First-principles data

According to r²SCAN+rVV10, Mg-doped, O-deficient Pca2_1 HfO$_2$ with Mg on 3.12% of cation sites and O vacancies on 1.56% (charge-compensating) plus 1.56% (uncompensated) of the O sites (no applied stress, one SQS realization with cell contents Hf$_{31}$MgO$_{62}$) (remark: not checked against measurements) has a calculated VBM–CBM gap (counting any defect levels) of 2.02 eV. According to r²SCAN+rVV10 on rescaled r²SCAN geometries, the bound I–vacancy pair, with the vacancy on the Co site, in CoSi (P2$_1$3) (remark: not checked against measurements; the small cell strains the interstitial, raising its energy) has a log₁₀ c$_v$ for 50% I trapping at 100 °C (c$_v$ in vacancies per host atom) of -49.4, a log₁₀ c$_v$ for 50% I trapping at 400 °C (c$_v$ in vacancies per host atom) of -27.3 and a log₁₀ c$_v$ for 50% I trapping at 800 °C (c$_v$ in vacancies per host atom) of -17.0. At the r²SCAN+rVV10 level, a surface Ti atom (bonded to 3 N, and to O of the adsorbate; 0.7 Å above the adsorbate-free surface's top heavy atom) beside reacted H2O2 (split into O (on Ti) and H2O (with no bond to the surface)) on NH-terminated TiN(111) (1 ML of NH on the sites of the next N layer) (surface coverage 1.08 nm⁻²) (remark: an idealized termination; other products may be lower) shows a min. Ti-N bond distance of 1.97 Å, a max. Ti-N bond distance of 1.98 Å and a distance from surface Ti to the bonded O atom of the adsorbate of 1.67 Å. At the r²SCAN level, an In atom (bonded to 5 O; 3.29 Å from the defect) at an O vacancy holding two H (charge +2; as one H on metal and a hydroxyl; the missing O was bonded to 3 Ga; nearest metals Ga at 1.9 Å, Ga at 2.0 Å, Ga at 2.4 Å, In at 3.3 Å and Ga at 3.3 Å) in amorphous In-Ga oxide (In:Ga = 1:1) (remark: such values missed their lab check, which had only other elements; a learned potential made the glass) shows a C_Q (e²qQ/h) of ¹¹⁵In of 218 MHz and an electric-field-gradient (EFG) asymmetry η of 0.58.